DFT results

Al1 Cu2 In1 S3 Se1 [P1]
functional: hybrid DFT (HSE06)
theoretical band gap: 1.98 eV

Cu5 Pd7, (100) film, about 7 Å thick ({10-10} on the underlying hexagonal axes), with Zn for the outermost Cu
functional: MGGAC
theoretical band gap: 0.00 eV

Ba1 In6 Pt4 [I-42m], (001) surface, 5.0 Å film
functional: hybrid DFT (HSE06)
density of states within about 0.2 eV of the Fermi level: 0.440 states/eV per atom

Hf4TiSSe9 [Cm], sheet, 1 layer
functional: vdW-DF3-opt1
remark: doubtful: differences from other cells or methods may come from unequal k-meshes, smearings or other settings
cleavage energy: 0.32 J/m²

rocksalt RaO, (110) surface, 22.1 Å film
functional: hybrid DFT (HSE06)
ionization potential: 3.08 eV

Ag1 Cs1 K1 Sb1 [P2_1/m], Si_{Sb} defect, 1 in 8
functional: DFT (PBEsol)
substitution energy: 2.05 eV

Pd3AgCuAu3In4 [P3m1]
functional: DFT (PBEsol)
energy of formation: -0.24 eV per atom

NbRhCoGa [F-43m], (110) surface, 10.7 Å film
functional: BEEF-vdW
net moment: 0.16 μB per atom

CuGe3As4 [Pmn21]
functional: DFT (PBEsol)
lowest optical phonon at the zone centre (negative if imaginary): 45.61 cm⁻¹

Al3 Cr1 La2 [P6_3/mmc], (10-10) surface, 14.8 Å film
functional: N12
density of states within about 0.2 eV of the Fermi level: 0.826 states/eV per atom
spin polarisation near the Fermi level: -3.81 %
largest spin moment on one atom: 2.868 μB

Mg6YAg4 [P-6m2], In substituting for Mg (13-fold site), 1 in 18
functional: DFT (r2SCAN)
lattice constant a: 8.596 Å
lattice constant c: 3.662 Å
mean distance from the doped site to its 13 nearest neighbours: 3.191 Å
change in volume per atom: 0.200 %

ordered Sn0.75Ge0.25O2 [Cm], Ge_{i}^× defect, 36-atom cell
functional: DFT (PBEsol)
remark: doubtful: a label or description may not fit the structure that was computed
net spin moment of the cell: 0.234 μB
largest spin moment on one atom: 0.040 μB